optB86b-vdW+SOC predicts that cupric sulfate (P21/m) (remark: not the ground state) has a calculated band gap of 0.2 eV.

DFT-HSE06 gives the (10-10) face of Ti4Ru (R-3m) (slab thickness = 8.9 Å) a calculated band gap of 0.0 eV.

DFT-HSE06 gives the (110) surface of Pb2HgO2Cl2 (C2/m) (11.0 Å film) a calculated band gap of 3.7 eV.

DFT-PBEsol predicts that the (100) face of InCu3Au4Sn4 (C2/m) (slab thickness = 19.9 Å) has a calculated band gap of 0.0 eV.